First-principles data

HSE06 predicts that Au3SBr (Pmma, No. 51) has a calculated direct band gap of 2.40 eV.
r2SCAN+D4 predicts that PNH3Cl3 (Pmn21, No. 31) has a calculated direct band gap of 3.83 eV.
HSE06 gives CsCu3TiS4 (P2) a calculated direct band gap of 2.77 eV.
r2SCANh gives Na4LiAu3O4 (Pmn21) a calculated direct band gap of 2.78 eV and a mass density of 6.38 g/cc.
r2SCAN+U predicts that FeTlF6 (R-3, No. 148) has a calculated direct band gap of 3.23 eV.
As measured, ZnSO4 (orthorhombic, Pnma) has a density of 3.8 g/cm³ (298 K). HSE06 predicts that ZnSO4 (F-43m) has a calculated direct band gap of 6.46 eV, a mass density of 2.26 g/cc and an energy relative to the most stable decomposition products of 61 meV atom⁻¹.
r2SCAN predicts that CuCo(CO3)2 (P21/c) has a calculated direct band gap of 0.64 eV.
r2SCAN+U predicts that MnCa4O5 (C2/m, No. 12) has a calculated direct band gap of 3.50 eV.
HSE06 gives MgPdF6 (R-3) a calculated direct band gap of 4.27 eV.
HSE06 gives BiF5 (I4/m) a calculated direct band gap of 4.47 eV.
r2SCAN predicts that C2N4S2 (C2/m) has a calculated direct band gap of 2.69 eV.
HSE06 predicts that HgPrTlTe3 (P63mc, No. 186) (remark: 4f levels left out) has a calculated direct band gap of 1.17 eV.
HSE06 predicts that AgSbKr2Cl6 (Fm-3m, No. 225) has a calculated direct band gap of 1.17 eV.
r2SCAN+U predicts that Pb2Mn3O8 (C2/m) has a calculated direct band gap of 1.58 eV.
r2SCAN+rVV10 predicts that ZrThCl8 (C2, No. 5) has a calculated direct band gap of 3.18 eV.
HSE06 gives K2FeIO6 (Fm-3m) a calculated direct band gap of 2.63 eV and a mass density of 4.94 g/cc.